Simulation summary

[DFT (PBE)] CaPbTe2 (P4/mmm, #123), neutral Te-site vacancy (VTe) (next to 4 Ca and 2 Pb), 32 atoms per supercell, pure elements as reference (remark: doubtful): formation energy = 3.17 eV